With r2SCAN+rVV10, we obtain for Au3K2P2Rb(0001) surface in #166 a surface formation energy of 0.41 J m⁻².
Calculations on CaGa3LaS7(111) surface in #35 with r2SCAN+rVV10 yield a surface formation energy of 0.71 J m⁻².
Calculations on YAlTeO6 in P-31c with DFT (r2SCAN) yield a density of 5.30 g/cm³, an energy relative to competing phases of -14 meV/atom and a crystal binding energy relative to isolated atoms of 5.60 eV atom⁻¹.
Calculations on KO5Sr2Ta in #71 with r2SCAN with independent particles and HSE06's gap yield an Abbe value of 33.6.